compound  space group  system  method  average volume per atom [Å^3/atom]
Sr2ZrRuO6  P4/mbm  +2% strain applied along the [110] axis  DFT (LDA)  12.5